Computed values

r2SCAN run on Co0.61Sc0.06B0.23P0.1 amorphous alloy (remark: a learned potential made the glass; the density missed its lab check) finished: mean coordination by solid-angle shells = 11.515, mean bond length by solid-angle shells = 2.408 Å
r2SCAN run on Fe0.47Co0.19Ta0.05B0.29 amorphous alloy (remark: a learned potential made the glass; the density missed its lab check) finished: mean coordination by solid-angle shells = 11.975, mean bond length by solid-angle shells = 2.423 Å
r2SCAN run on amorphous Fe80B12Hf8 (remark: a learned potential made the glass; the density missed its lab check) finished: mean coordination by solid-angle shells = 12.230, mean bond length by solid-angle shells = 2.559 Å
r2SCAN run on amorphous Co58P23Ti19 (remark: a learned potential made the glass; the density missed its lab check) finished: mean coordination by solid-angle shells = 11.910, mean bond length by solid-angle shells = 2.542 Å
r2SCAN run on amorphous Fe59B28Mo13 (remark: a learned potential made the glass; the density missed its lab check) finished: mean coordination by solid-angle shells = 11.800, mean bond length by solid-angle shells = 2.462 Å
r2SCAN run on amorphous Co63B25Zr12 (remark: a learned potential made the glass; the density missed its lab check) finished: mean coordination by solid-angle shells = 11.705, mean bond length by solid-angle shells = 2.462 Å
r2SCAN run on Fe0.71Zr0.11B0.18 amorphous alloy (remark: a learned potential made the glass; the density missed its lab check) finished: mean coordination by solid-angle shells = 12.045, mean bond length by solid-angle shells = 2.558 Å
r2SCAN run on Co0.62Zr0.16B0.22 amorphous alloy (remark: a learned potential made the glass; the density missed its lab check) finished: mean coordination by solid-angle shells = 11.780, mean bond length by solid-angle shells = 2.505 Å
r2SCAN run on Co0.69Zr0.13B0.18 amorphous alloy (remark: a learned potential made the glass; the density missed its lab check) finished: mean coordination by solid-angle shells = 12.030, mean bond length by solid-angle shells = 2.517 Å